[r2SCAN] Li₅TiP₃ (space group No. 15): CBM effective mass = 0.74 m₀
[r2SCAN] Ni₈Al (space group No. 139): DOS(EF) = 0.85 per eV per atom